DFT results

PBEsol on HSE06 geometries predicts that Sc on Hf's site in HfO2 (space group Pca21) (charge +1, spin 1, about C1 symmetry, nucleus: Hf with 7 O at 2.09 to 2.22 Å, 2.14 Å from the atom with the most spin) (remark: a lower, rearranged state exists; the electron may be partly the host's own; the isotropic part lacks core polarization) has a ¹⁷⁷Hf Fermi contact hyperfine interaction of -7.73 MHz and a dipolar ¹⁷⁷Hf hyperfine coupling constant T (A∥ = a_iso + 2T) of -0.28 MHz.